Calculated properties

Crystal	Symmetry	Method	Result
Hf2ZnIn	P4/mmm	r²SCAN	per-atom electron population of the occupied In(5p) states 2.6; centre of gravity of the occupied In 5p states with respect to the Fermi energy -2.90 eV
Mg₅In₂Ga₂	Cmce, no. 64	r²SCAN	per-atom electron population of the occupied In(5s) states 1.6; centre of gravity of the occupied In 5s states with respect to the Fermi energy -5.18 eV; per-atom electron population of the occupied In(5p) states 2.7; centre of gravity of the occupied In 5p states with respect to the Fermi energy -2.33 eV; per-atom electron population of the occupied Ga(4s) states 1.5; centre of gravity of the occupied Ga 4s states with respect to the Fermi energy -6.43 eV
BaCoPaO₅	C2/c, no. 15	r2SCAN+U	per-atom electron population of the occupied Pa(5f) states 1.5; occupied Pa 5f band centre relative to the VBM -1.96 eV; per-atom electron population of the occupied O(2p) states 4.9; occupied O 2p band centre relative to the VBM -2.19 eV
TlCeNbO5	C2/c	r²SCAN	per-atom electron population of the occupied Ce(4f) states 0.9; occupied Ce 4f band centre relative to the VBM -1.23 eV; per-atom electron population of the occupied Nb(4d) states 2.6; occupied Nb 4d band centre relative to the VBM -3.19 eV; per-atom electron population of the occupied O(2p) states 4.7; occupied O 2p band centre relative to the VBM -1.97 eV
Ba₂CoF₆	P1̄, no. 2	r2SCAN+U	per-atom electron population of the occupied Ba(5p) states 5.9; occupied Ba 5p band centre relative to the VBM -10.45 eV; per-atom electron population of the occupied Co(3d) states 7.2; occupied Co 3d band centre relative to the VBM -2.19 eV; per-atom electron population of the occupied F(2p) states 5.8; occupied F 2p band centre relative to the VBM -3.30 eV
PaPu₄O₁₀	I4/m, no. 87	r2SCAN+U	per-atom electron population of the occupied Pa(6d) states 1.5; centre of gravity of the occupied Pa 6d states with respect to the Fermi energy -5.68 eV; per-atom electron population of the occupied Pa(5f) states 1.5; centre of gravity of the occupied Pa 5f states with respect to the Fermi energy -4.03 eV; per-atom electron population of the occupied Pu(6d) states 1.3; centre of gravity of the occupied Pu 6d states with respect to the Fermi energy -5.28 eV
Ba₂Ag₄InGe₃	P4̄m2, no. 115	r²SCAN	per-atom electron population of the occupied Ba(5p) states 6.0; centre of gravity of the occupied Ba 5p states with respect to the Fermi energy -13.41 eV; per-atom electron population of the occupied Ag(4d) states 9.8; centre of gravity of the occupied Ag 4d states with respect to the Fermi energy -4.97 eV; per-atom electron population of the occupied In(5s) states 1.4; centre of gravity of the occupied In 5s states with respect to the Fermi energy -5.29 eV
Sc₄GeBr₆	Pbam, no. 55	r2SCAN+rVV10	per-atom electron population of the occupied Br(4p) states 5.4; centre of gravity of the occupied Br 4p states with respect to the Fermi energy -5.17 eV
Ba₂YAlTe₅	Cmc2₁, no. 36	r2SCAN+rVV10	per-atom electron population of the occupied Ba(5p) states 6.0; occupied Ba 5p band centre relative to the VBM -12.93 eV; per-atom electron population of the occupied Y(4d) states 1.8; per-atom electron population of the occupied Al(3p) states 1.9; per-atom electron population of the occupied Te(5s) states 1.8; occupied Te 5s band centre relative to the VBM -10.23 eV
PdAuBi₆	R3̄, no. 148	r2SCAN+rVV10	per-atom electron population of the occupied Pd(4d) states 9.3; centre of gravity of the occupied Pd 4d states with respect to the Fermi energy -3.37 eV; per-atom electron population of the occupied Au(5d) states 9.6; centre of gravity of the occupied Au 5d states with respect to the Fermi energy -4.98 eV; per-atom electron population of the occupied Bi(6s) states 1.9; centre of gravity of the occupied Bi 6s states with respect to the Fermi energy -10.89 eV
C₅H₉NO₆P₂S	P1̄, no. 2	r2SCAN+rVV10	per-atom electron population of the occupied C(2p) states 2.9; occupied C 2p band centre relative to the VBM -4.66 eV; per-atom electron population of the occupied H(1s) states 0.6; occupied H 1s band centre relative to the VBM -6.33 eV; per-atom electron population of the occupied P(3p) states 1.3; occupied P 3p band centre relative to the VBM -5.39 eV
La₂TiRh₄As₃	P4̄m2, no. 115	r²SCAN	per-atom electron population of the occupied Rh(4d) states 8.3; centre of gravity of the occupied Rh 4d states with respect to the Fermi energy -2.98 eV; per-atom electron population of the occupied As(4s) states 1.5; centre of gravity of the occupied As 4s states with respect to the Fermi energy -11.97 eV; per-atom electron population of the occupied As(4p) states 3.5; centre of gravity of the occupied As 4p states with respect to the Fermi energy -4.28 eV
LaAuAsF	P4/nmm, no. 129	r²SCAN	per-atom electron population of the occupied As(4s) states 1.6; centre of gravity of the occupied As 4s states with respect to the Fermi energy -11.35 eV; per-atom electron population of the occupied As(4p) states 3.8; centre of gravity of the occupied As 4p states with respect to the Fermi energy -3.18 eV; per-atom electron population of the occupied F(2p) states 5.5; centre of gravity of the occupied F 2p states with respect to the Fermi energy -7.28 eV
pyrite-type ZnS₂	-	r²SCAN	per-atom electron population of the occupied Zn(3d) states 10; occupied Zn 3d band centre relative to the VBM -6.97 eV; per-atom electron population of the occupied S(3p) states 4.7; occupied S 3p band centre relative to the VBM -4.04 eV
Tl2MoO4	C2	r²SCAN	per-atom electron population of the occupied Tl(6s) states 1.8; occupied Tl 6s band centre relative to the VBM -2.69 eV; per-atom electron population of the occupied Tl(6p) states 0.6; occupied Tl 6p band centre relative to the VBM -2.99 eV; per-atom electron population of the occupied Mo(4d) states 3.5; occupied Mo 4d band centre relative to the VBM -4.04 eV
Sr₄Ag₂Ga	R3̄m, no. 166	r²SCAN	per-atom electron population of the occupied Ag(4d) states 9.9; centre of gravity of the occupied Ag 4d states with respect to the Fermi energy -4.80 eV; per-atom electron population of the occupied Ga(4s) states 1.7; centre of gravity of the occupied Ga 4s states with respect to the Fermi energy -5.51 eV; per-atom electron population of the occupied Ga(4p) states 3.4; centre of gravity of the occupied Ga 4p states with respect to the Fermi energy -0.83 eV
La2RhAgZn4	Amm2	r²SCAN	per-atom electron population of the occupied La(5d) states 2.7; centre of gravity of the occupied La 5d states with respect to the Fermi energy -2.32 eV; per-atom electron population of the occupied La(4f) states 0.2; centre of gravity of the occupied La 4f states with respect to the Fermi energy -1.55 eV; per-atom electron population of the occupied Rh(4d) states 8.6; centre of gravity of the occupied Rh 4d states with respect to the Fermi energy -2.23 eV
La2RhAu3	Pmm2	r²SCAN	per-atom electron population of the occupied La(5d) states 2.1; centre of gravity of the occupied La 5d states with respect to the Fermi energy -2.79 eV; per-atom electron population of the occupied La(4f) states 0.2; centre of gravity of the occupied La 4f states with respect to the Fermi energy -2.32 eV; per-atom electron population of the occupied Rh(4d) states 8.4; centre of gravity of the occupied Rh 4d states with respect to the Fermi energy -2.00 eV
Y₂ZrSe₅	Pnma, no. 62	r²SCAN	per-atom electron population of the occupied Y(4d) states 1.8; per-atom electron population of the occupied Zr(4d) states 2.6; per-atom electron population of the occupied Se(4p) states 4.6; occupied Se 4p band centre relative to the VBM -2.58 eV
KAu	Pm3̄m, no. 221	r²SCAN	per-atom electron population of the occupied K(3p) states 6.0; centre of gravity of the occupied K 3p states with respect to the Fermi energy -14.70 eV; per-atom electron population of the occupied Au(5d) states 9.9; centre of gravity of the occupied Au 5d states with respect to the Fermi energy -3.29 eV
RbCdP	P6₃/mmc, no. 194	r2SCAN+rVV10	per-atom electron population of the occupied Rb(4p) states 6.0; occupied Rb 4p band centre relative to the VBM -11.81 eV; per-atom electron population of the occupied Cd(4d) states 10; occupied Cd 4d band centre relative to the VBM -8.74 eV; per-atom electron population of the occupied P(3p) states 4.7; occupied P 3p band centre relative to the VBM -1.79 eV
Y2Pt3Ga5	Cmc21	r²SCAN	per-atom electron population of the occupied Ga(4p) states 2.1; centre of gravity of the occupied Ga 4p states with respect to the Fermi energy -3.44 eV
Sb3Te	Cmcm	r2SCAN+rVV10	per-atom electron population of the occupied Te(5p) states 4.1; centre of gravity of the occupied Te 5p states with respect to the Fermi energy -3.54 eV
HfPd₆Pt	P4/mmm, no. 123	r²SCAN	per-atom electron population of the occupied Hf(5d) states 2.6; centre of gravity of the occupied Hf 5d states with respect to the Fermi energy -3.20 eV; per-atom electron population of the occupied Pd(4d) states 9.3; centre of gravity of the occupied Pd 4d states with respect to the Fermi energy -2.78 eV; per-atom electron population of the occupied Pt(5d) states 9.0; centre of gravity of the occupied Pt 5d states with respect to the Fermi energy -2.54 eV
V2Au3	P4/nmm	r²SCAN	per-atom electron population of the occupied V(3d) states 3.9; centre of gravity of the occupied V 3d states with respect to the Fermi energy -1.68 eV; per-atom electron population of the occupied Au(5d) states 9.6; centre of gravity of the occupied Au 5d states with respect to the Fermi energy -5.16 eV
Cs2Ag2BaCl6	C2/m	r2SCAN+rVV10	per-atom electron population of the occupied Cl(3p) states 5.7; occupied Cl 3p band centre relative to the VBM -1.98 eV
Pd5Cu2Ag2	P-1	r²SCAN	per-atom electron population of the occupied Pd(4d) states 9.4; centre of gravity of the occupied Pd 4d states with respect to the Fermi energy -2.26 eV; per-atom electron population of the occupied Cu(3d) states 9.8; centre of gravity of the occupied Cu 3d states with respect to the Fermi energy -1.95 eV; per-atom electron population of the occupied Ag(4d) states 9.8; centre of gravity of the occupied Ag 4d states with respect to the Fermi energy -4.38 eV
Cu3CrS4	P-43m	r²SCAN	per-atom electron population of the occupied Cu(3d) states 9.6; centre of gravity of the occupied Cu 3d states with respect to the Fermi energy -2.72 eV; per-atom electron population of the occupied Cr(3d) states 5.1; centre of gravity of the occupied Cr 3d states with respect to the Fermi energy -3.10 eV; per-atom electron population of the occupied S(3p) states 4.7; centre of gravity of the occupied S 3p states with respect to the Fermi energy -4.05 eV
Ti₅Rh₄Pt	P4/mmm, no. 123	r²SCAN	per-atom electron population of the occupied Ti(3d) states 2.8; centre of gravity of the occupied Ti 3d states with respect to the Fermi energy -2.46 eV; per-atom electron population of the occupied Rh(4d) states 8.3; centre of gravity of the occupied Rh 4d states with respect to the Fermi energy -3.41 eV; per-atom electron population of the occupied Pt(5d) states 8.9; centre of gravity of the occupied Pt 5d states with respect to the Fermi energy -4.17 eV
Ca₂Ag₃USe₆	C2/m, no. 12	r2SCAN+rVV10	per-atom electron population of the occupied Ag(4d) states 9.9; occupied Ag 4d band centre relative to the VBM -3.22 eV; per-atom electron population of the occupied U(6d) states 2.6; per-atom electron population of the occupied U(5f) states 2.9; occupied U 5f band centre relative to the VBM -0.85 eV; per-atom electron population of the occupied Se(4p) states 4.8
VMoAu	C2/m, no. 12	r²SCAN	per-atom electron population of the occupied V(3d) states 3.9; centre of gravity of the occupied V 3d states with respect to the Fermi energy -1.51 eV; per-atom electron population of the occupied Mo(4d) states 5.2; centre of gravity of the occupied Mo 4d states with respect to the Fermi energy -2.55 eV; per-atom electron population of the occupied Au(5d) states 9.7; centre of gravity of the occupied Au 5d states with respect to the Fermi energy -4.95 eV
RhTi₂Te₄	C2/m, no. 12	r²SCAN	per-atom electron population of the occupied Te(5p) states 4.3; centre of gravity of the occupied Te 5p states with respect to the Fermi energy -3.60 eV